DFT results

Task: estimate the r2SCANh result for La3Al3Ga2SnO14 [P321] (remark: doubtful: it includes the strain energy of another functional's geometry).
Answer: E_mix (ref. La₃Ga₅SnO₁₄ and La₃Al₅SnO₁₄, both P321) 7.613 meV per atom